Computed values

We ran PBEsol on V substituting for Sr in infinite-layer SrCuO2 (space group P4/mmm) (1 in 8) and found that its D(E) averaged from about 0.4 eV below to about 0.4 eV above EF is 0.233 states/eV per atom, its spin polarization P close to the Fermi level is 28.92 %, its net spin magnetic moment per cell is 1.333 Bohr magnetons and its largest on-site spin moment is 1.192 Bohr magnetons.
When a neutral Ag vacancy in Cs2AgF5 (space group P4/mmm) (32-atom cell) is calculated with HISS (remark: doubtful: the moment doesn't fit the electron count, so bands are partly filled on this k-mesh), the computed widest band gap in the vicinity of the Fermi level is 0.858 eV, the computed E_gap (HOMO-LUMO) is 0.000 eV, the net spin magnetic moment per cell is 2 Bohr magnetons and the largest on-site spin moment is 0.428 Bohr magnetons.
We ran HSE06 on Hg₄Cd₂SeS₅ (space group P1) and found that its computed energy band gap is 0.85 eV.
When the (0001) surface of NiSn3 (space group P63/m) (4.0 Å film) is calculated with PBEsol, the computed energy band gap is 0.00 eV.
When a neutral H interstitial in Ga3BNAs3 (space group P1) (32-atom cell, from the pure elements) is calculated with BEEF-vdW (remark: doubtful: it includes the strain energy of another functional's geometry), the defect formation enthalpy ΔHf is 0.05 eV.
When substitutional Ba on the K site (BaK) in PbKF₂Br (space group C2/c) (1 in 6) is calculated with AM05, the computed widest band gap in the vicinity of the Fermi level is 3.418 eV and the computed E_gap (HOMO-LUMO) is 0.000 eV.
When an Al₂Zn₂Mg(100) slab (space group I4/mmm) (5.8 Å film) is calculated with r2SCAN (remark: doubtful), the D(E) averaged from about 0.2 eV below to about 0.2 eV above EF is 0.446 states/eV per atom.
We ran HSEsol on a (001) film of MgCaF₄ (about 8 Å thick (on the ordered crystal's own axes), with H for the outermost F) and found that its VBM depth below vacuum is 6.35 eV.
When Y6Rh5Ga (space group C2/m) is calculated with r2SCAN+D3(BJ), the D(E) averaged from about 0.4 eV below to about 0.4 eV above EF is 0.516 states/eV per atom.
We ran r2SCAN+SOC on the (100) surface of eta-AuSn4 (space group Ccce) (13.1 Å film) and found that its work function φ is 4.35 eV.
When substitutional Fe on the Ga site (FeGa) in Ga₂S₂Te (space group I4₁md) (1 in 16) is calculated with DD-RSH-CAM, the computed widest band gap in the vicinity of the Fermi level is 2.783 eV, the computed E_gap (HOMO-LUMO) is 2.783 eV, the net spin magnetic moment per cell is 5 Bohr magnetons and the largest on-site spin moment is 4.161 Bohr magnetons.
When Al₄La₃Ge₂ (space group C2/m) is calculated with PET-OMat-S (machine-learned potential), the cell volume per atom is 24.3 A^3/atom.
We ran DD-RSH-CAM on SiTe (space group Cmc2₁) and found that its computed widest band gap in the vicinity of the Fermi level is 1.045 eV and its computed E_gap (HOMO-LUMO) is 1.045 eV. As measured, SiTe (amorphous) has an optical gap of 1.24 eV (mobility edge to mobility edge transition, pump-probe reflectivity).
We ran r2SCAN on Cr₅MgTe₈ (space group F-43m) and found that its magnetic moment is 1.14 μB per atom.
We ran HSEsol+SOC on a ThK₄O₄(010) slab (space group C2/m) (3.7 Å film) and found that its computed min. direct gap is 2.171 eV.
We ran PBEsol+D3 on a CsClF₆(11-20) slab (space group R-3m) (14.3 Å film) and found that its VBM depth below vacuum is 7.43 eV.